rMS-RPBEl predicts that a (001) slab of ScHfAg (space group Pnma) (t_film = 12.0 Å) (remark: doubtful: it includes the strain energy of another functional's geometry) has a surface energy σ of 2.0 J/m².
WC gives a (0001) slab of D019 La₃Al (t_film = 5.4 Å) (remark: doubtful: it includes the strain energy of another functional's geometry) a surface energy σ of 1.0 J/m².
HISS predicts that the (010) surface of Cd3HgO4 (space group Pmn21) (12.7 Å film) (remark: doubtful: it includes the strain energy of another functional's geometry) has a surface energy σ of 0.7 J/m².
vdW-DF3-opt1 predicts that the (110) surface of AgBi3O4Br2 (space group Amm2) (3.9 Å film) (remark: doubtful: it includes the strain energy of another functional's geometry) has a surface energy σ of 0.6 J/m².
r2SCAN meta-GGA predicts that a (100) slab of Cd₄HgS₃Se₂ (space group Imm2) (t_film = 8.4 Å) has a surface energy σ of 0.4 J/m².
r2SCAN meta-GGA predicts that a (110) slab of V₂Ir₃Zn (space group P4/mmm) (t_film = 7.9 Å) has a surface energy σ of 2.8 J/m².
r2SCAN meta-GGA gives a (010) slab of Mn₂Fe₃Al₃ (space group Immm) (t_film = 3.9 Å) (remark: doubtful: it includes the strain energy of another functional's geometry) a surface energy σ of 1.9 J/m².
HISS gives the (11-20) surface of InAl2B2As5 (space group R3m) (5.7 Å film) (remark: doubtful: it includes the strain energy of another functional's geometry) a surface energy σ of 0.5 J/m².
HSE06 hybrid DFT predicts that the (110) surface of RhSn4 (space group I41/acd) (4.4 Å film) (remark: doubtful: it includes the strain energy of another functional's geometry) has a surface energy σ of 0.7 J/m².
PET-MAD-S 1.6 (machine-learned potential) gives a (110) slab of Nb₈Rh (space group I4/mmm) (t_film = 6.8 Å) a surface energy σ of 2.6 J/m².
SevenNet-l3i5 (machine-learned potential) gives a (112̄0) slab of wurtzite MnTe (t_film = 6.6 Å) (remark: not the ground state) a surface energy σ of 0.3 J/m².
EAM (force field) gives the (110) surface of TiCoAgAl (space group P4mm) (8.0 Å film) a surface energy σ of 1.3 J/m².
DFT (PBEsol) predicts that a (100) slab of Hf₅TiN₅ (space group C2/m) (t_film = 4.7 Å) has a surface energy σ of 3.3 J/m².
SevenNet-l3i5 (machine-learned potential) gives a (010) slab of CoNiTe₄ (space group C2/m) (t_film = 3.8 Å) a surface energy σ of 0.4 J/m².
r2SCAN+rVV10 gives a (100) slab of Y₂AuSi₂ (space group P4/mbm) (t_film = 10.2 Å) (remark: doubtful: it includes the strain energy of another functional's geometry) a surface energy σ of 1.5 J/m².
r2SCAN meta-GGA predicts that a (010) slab of CdZn₃S₃Te (space group Cm) (t_film = 9.9 Å) has a surface energy σ of 0.2 J/m².
PET-OMat-S (machine-learned potential) predicts that a (111) slab of Hf₂Ru₆C (space group Fm3̄m) (t_film = 4.6 Å) has a surface energy σ of 2.2 J/m².
HISS predicts that a (010) slab of IrSi (space group P2₁/c) (t_film = 6.8 Å) (remark: doubtful: it includes the strain energy of another functional's geometry) has a surface energy σ of 2.4 J/m².
vdW-DF-C09 gives the (100) surface of IrNi (space group I41/amd) (5.4 Å film) (remark: doubtful: it includes the strain energy of another functional's geometry) a surface energy σ of 3.6 J/m².
r2SCAN meta-GGA predicts that a (100) slab of Fr₂AsOF₅ (space group I4mm) (t_film = 9.5 Å) (remark: doubtful: the cell isn't fully relaxed) has a surface energy σ of 0.2 J/m².
DFT (PBEsol) gives a (001) slab of MgRh₂Si (space group Cmcm) (t_film = 17.5 Å) a surface energy σ of 2.2 J/m².
r2SCAN+SOC predicts that a (010) slab of B₅PAs₂Sb₂ (space group Imm2) (t_film = 6.9 Å) (remark: doubtful: it includes the strain energy of another functional's geometry) has a surface energy σ of 1.4 J/m².
PET-MAD-S 1.6 (machine-learned potential) gives a (111) slab of L12 UIr₃ (t_film = 9.2 Å) a surface energy σ of 2.0 J/m².
vdW-DF3-opt1 predicts that a (110) slab of Ba₆Mg₂In (space group Fmmm) (t_film = 11.2 Å) (remark: doubtful: it includes the strain energy of another functional's geometry) has a surface energy σ of 0.5 J/m².